Calculated properties

## protonolysis reaction MoO2F2(g) + HI(g) → MoO2FI(g) + HF(g)
PW6B95-D3(BJ)//ωB97X-D3(BJ) results
remark: the same calculation in ωB97M-V missed its lab check on transition metals' reaction enthalpies
reaction enthalpy at 298 K: -3.5 kJ/mol

## the gas-phase reaction Zr(NEt2)4 + HF → ZrF(NEt2)3 + HNEt2
r2SCAN-D4//PBE0-D3(BJ) results
remark: not checked against measurements
reaction enthalpy at 298 K: -136.9 kJ/mol

## gas-phase reaction AsEt3 + H2O → AsEt2(OH) + C2H6
CCSD(T)//PBE0-D3(BJ) results
remark: not checked against measurements
reaction enthalpy at 298 K: -17.7 kJ/mol

## the gas-phase reaction Zn(OiPr)2 + NH3 → Zn(NH2)(OiPr) + iPrOH
r2SCAN-D4//PBE0-D3(BJ) results
remark: not checked against measurements
reaction enthalpy at 298 K: 22.7 kJ/mol

## protonolysis reaction SiCl(CH3)3(g) + CH3OH(g) → Si(CH3)3(OCH3)(g) + HCl(g)
CCSD(T)//ωB97X-D3(BJ) results
reaction enthalpy at 298 K: 2.2 kJ/mol

## gas-phase reaction GaCl2(NiPr2) → GaCl2(NHiPr) + propene
r2SCAN-D4//PBE0-D3(BJ) results
remark: not checked against measurements
reaction enthalpy at 298 K: 67.8 kJ/mol

## the gas-phase reaction NbH3Cp2 → NbHCp2 + H2
optB88-vdW//PBE0-D3(BJ) results
remark: not checked against measurements
reaction enthalpy at 298 K: 95.3 kJ/mol

## gas-phase reaction SiCl2(CH3)2 → SiCl2CH3 + CH3
rev-vdW-DF2//PBE0-D3(BJ) results
remark: not checked against measurements
reaction enthalpy at 298 K: 368.8 kJ/mol

## gas-phase reaction CH3NCH2 → CH2NCH2 + H
r2SCAN-D4//PBE0-D3(BJ) results
remark: not checked against measurements
reaction enthalpy at 298 K: 339.8 kJ/mol

## gas-phase reaction Ta(NtBu)(OtBu)3 → Ta(NtBu)(OH)(OtBu)2 + Me2C=CH2
r2SCAN-D4//PBE0-D3(BJ) results
remark: not checked against measurements
reaction enthalpy at 298 K: 78.0 kJ/mol

## gas-phase reaction cyclo[C(O)CH2CHCHCHCHCHCH] → cyclo[C(O)CH2CHCHCHCHCCH] + H
PBE0-D3(BJ) results
remark: not checked against measurements; a species has a lower, rearranged form
reaction enthalpy at 298 K: 393.3 kJ/mol
reaction entropy at 298 K and 1 bar: 123 J/(mol K)

## gas-phase reaction cyclo[C(CCH)CHCHCHCHCH] → cyclo[C(CCH)CHCCCHCH] + H2
optB88-vdW//PBE0-D3(BJ) results
remark: not checked against measurements
reaction enthalpy at 298 K: 367.3 kJ/mol

## gas-phase reaction Al(CH3)ClF → Al(CH3)F + Cl
rev-vdW-DF2//PBE0-D3(BJ) results
remark: not checked against measurements
reaction enthalpy at 298 K: 479.4 kJ/mol

## the gas-phase reaction GaMe2(OiPr) → GaHMe2 + Me2CO
ωB97M(2)//PBE0-D3(BJ) results
remark: not checked against measurements
reaction enthalpy at 298 K: 121.9 kJ/mol

## gas-phase reaction of Ti(N(CH3)2)4 with SiH4 to form Ti(N(CH3)2)3(SiH3) and HN(CH3)2
ωB97M-V//ωB97X-D3(BJ) results
remark: not checked against measurements
reaction enthalpy at 298 K: 79.3 kJ/mol
Gibbs energy of reaction at 100 °C and 1 bar: 68.4 kJ/mol
Gibbs energy of reaction at 200 °C and 1 bar: 64.8 kJ/mol
Gibbs energy of reaction at 300 °C and 1 bar: 61.1 kJ/mol
Gibbs energy of reaction at 400 °C and 1 bar: 57.4 kJ/mol

## gas-phase reaction BH3 + H2S → BH2(SH) + H2
ωB97M(2)//PBE0-D3(BJ) results
remark: not checked against measurements
reaction enthalpy at 298 K: -88.1 kJ/mol

## gas-phase reaction Al(C2H5)2(EtCp) → Al(cyclo[C(CH2)CHCHCHCH])(C2H5)2 + CH3
ωB97M(2)//PBE0-D3(BJ) results
remark: not checked against measurements
reaction enthalpy at 298 K: 325.9 kJ/mol

## the gas-phase reaction LaF3 + H2O → LaF2(OH) + HF
CCSD(T)//PBE0-D3(BJ) results
remark: not checked against measurements
reaction enthalpy at 298 K: 55.7 kJ/mol

## gas-phase reaction Mo(PhMe)2 → Mo(PhMe) + PhMe
r2SCAN-D4//PBE0-D3(BJ) results
remark: not checked against measurements
reaction enthalpy at 298 K: 354.2 kJ/mol

## silylation channel of the gas-phase TiF4 + Si2H6 reaction leading to Ti(SiH3)F3 + SiH3F
PW6B95-D3(BJ)//ωB97X-D3(BJ) results
remark: not checked against measurements
reaction enthalpy at 298 K: 64.0 kJ/mol

## gas-phase reaction WBr4 → WBr3 + Br
optB88-vdW//PBE0-D3(BJ) results
remark: not checked against measurements
reaction enthalpy at 298 K: 329.4 kJ/mol

## gas-phase reaction MoO2Br2 + Si(O)(OSiH3)2 → MoO2(OSiBr(OSiH3)2)Br, second reactant: a molecular model of a silanone, which is an Si=O; surface modeled: silica
PBE0-D3(BJ)//ωB97X-D3(BJ) results
remark: not checked against measurements
reaction enthalpy at 298 K: -273.0 kJ/mol

## gas-phase reaction Al(CH3CH(CH2)CH3)I2 → AlHI2 + CH3C(CH2)CH3
CCSD(T)//PBE0-D3(BJ) results
remark: the same calculation in ωB97M-V missed its lab check
reaction enthalpy at 298 K: 113.9 kJ/mol

## gas-phase reaction TeH(NEtMe) → Te + HNEtMe
ωB97M-V//PBE0-D3(BJ) results
remark: not checked against measurements; spin-orbit coupling is treated only roughly
reaction enthalpy at 298 K: 46.1 kJ/mol
Gibbs energy of reaction at 298 K and 1 bar: 9 kJ/mol
Gibbs energy of reaction at 500 K and 1 bar: -17 kJ/mol
Gibbs energy of reaction at 700 K and 1 bar: -41 kJ/mol

## the gas-phase silylation Al(CH3)2Cl + SiHCl3 → Al(SiCl3)(CH3)2 + HCl
PBE0-D3(BJ)//ωB97X-D3(BJ) results
remark: not checked against measurements
reaction enthalpy at 298 K: 146.6 kJ/mol

## the gas-phase insertion MoO2F2 + SiCl2 → MoO2(SiCl2F)F
ωB97M-V//ωB97X-D3(BJ) results
remark: this method missed its lab check on transition metals' reaction enthalpies; a species has a lower, rearranged form
reaction enthalpy at 298 K: -152.3 kJ/mol
Gibbs energy of reaction at 100 °C and 1 bar: -92.1 kJ/mol
Gibbs energy of reaction at 200 °C and 1 bar: -74.8 kJ/mol
Gibbs energy of reaction at 300 °C and 1 bar: -57.6 kJ/mol
Gibbs energy of reaction at 400 °C and 1 bar: -40.3 kJ/mol

## gas-phase reaction RuH2(PF3)4 → RuH(PF3)4 + H
rev-vdW-DF2//PBE0-D3(BJ) results
remark: not checked against measurements
reaction enthalpy at 298 K: 315.9 kJ/mol

## the gas-phase reaction Mg(EtCp)2 + HF → Mg(EtCp)F + EtCpH
ωB97M-V//PBE0-D3(BJ) results
remark: not checked against measurements
reaction enthalpy at 298 K: -27.5 kJ/mol
Gibbs energy of reaction at 298 K and 1 bar: -45 kJ/mol
Gibbs energy of reaction at 500 K and 1 bar: -57 kJ/mol
Gibbs energy of reaction at 700 K and 1 bar: -69 kJ/mol

## silylation channel of the gas-phase CuCl + Si2Cl6 reaction leading to Cu(SiCl3) + SiCl4
CCSD(T)//ωB97X-D3(BJ) results
remark: not checked against measurements
reaction enthalpy at 298 K: -38.0 kJ/mol

## gas-phase reaction Li(dmap) + H2O → Li(OH) + Hdmap, dmap: 1-dimethylamino-2-propoxo
ωB97M(2)//PBE0-D3(BJ) results
remark: not checked against measurements
reaction enthalpy at 298 K: 44.1 kJ/mol

## gas-phase reaction MoEt6 + NH3 → MoEt5(NH2) + C2H6
CCSD(T)//PBE0-D3(BJ) results
remark: not checked against measurements
reaction enthalpy at 298 K: -99.2 kJ/mol

## ligand redistribution NbF5(g) + SiH2I2(g) → NbF4I(g) + SiH2FI(g)
PW6B95-D3(BJ)//ωB97X-D3(BJ) results
remark: not checked against measurements
reaction enthalpy at 298 K: -15.0 kJ/mol